Computed values

r2SCAN + one-dimensional multiphonon theory with HSE06 coupling run on β-SiC, nickel dopant on a silicon site, spin state with total moment 2 μB for defect charge 0 and 3 μB for defect charge -1 (remark: from an extrapolated curve; other routes probably dominate; such values missed their lab check badly, and real capture can be far faster) finished: direct MPE hole capture cross section at 300 K (initial charge -1) = 3.1e-16 cm²
r2SCAN + one-dimensional multiphonon theory with HSE06 coupling run on InGaZnO4 (#10), indium–oxygen divacancy, in the cation-ordered cell, at the In site with 6 O nearest neighbours (average bond 2.19 Å) and the O site with 3 In and 1 Zn nearest neighbours (average bond 2.12 Å), spin moment 1 μB for charge 0 and 0 μB for charge -1 (remark: such values missed their lab check badly, and real capture can be far faster) finished: direct nonradiative multiphonon electron capture cross section at T = 300 K, initial charge state 0 = 2.6e-18 cm²
DD-r2SCAN + one-dimensional multiphonon theory with HSE06 coupling run on monoclinic HfO2, copper dopant on a hafnium site, spin state with total moment 2 μB for defect charge +1 and 1 μB for defect charge 0 (remark: the same atoms are lower as another defect; the spin is unsure; the host also self-traps holes; from an extrapolated curve; near or past the s-wave limit, so it only shows fast capture; such values missed their lab check badly, and real capture can be far faster) finished: direct MPE hole capture cross section at 300 K (initial charge 0) = 3e-14 cm²
r2SCAN + one-dimensional multiphonon theory with HSE06 coupling run on wurtzite GaN (P63mc), Ru on Ga's site, net spin 1 μB at charge 0 and 2 μB at charge -1, in a metastable form at charge -1 (remark: the carrier changes its orbital on the way; one charge would lose its carrier to a band; such values missed their lab check badly, and real capture can be far faster) finished: direct nonradiative multiphonon electron capture cross section at T = 300 K, initial charge state 0 = 4.9e-20 cm²